{"formula": "orthorhombic Sr2Mg3S5", "sg": "Cmc21, orthorhombic", "xc": "r²SCAN", "V/N [A^3/atom]": 24.4}
{"formula": "tetragonal Cu2ScO4", "sg": "I41/a, tetragonal", "xc": "r²SCAN", "V/N [A^3/atom]": 9.9}
{"formula": "orthorhombic VRu2B", "sg": "Cmce, orthorhombic", "xc": "r²SCAN", "V/N [A^3/atom]": 11.4}
{"formula": "triclinic Mg2(SO4)S", "sg": "P-1, triclinic", "xc": "r²SCAN+rVV10", "V/N [A^3/atom]": 13.3}
{"formula": "monoclinic Ti2RuO6", "sg": "P21/c, monoclinic", "xc": "r²SCAN", "V/N [A^3/atom]": 10.3}
{"formula": "Ga2Se", "sg": "R-3", "xc": "r²SCAN+rVV10", "V/N [A^3/atom]": 23.2}
{"formula": "hexagonal ScZr2Be3Si3", "sg": "P-62m, hexagonal", "xc": "r²SCAN", "V/N [A^3/atom]": 14.7}
{"formula": "KZn2Po2", "sg": "I4/mmm", "xc": "r²SCAN", "V/N [A^3/atom]": 29.6}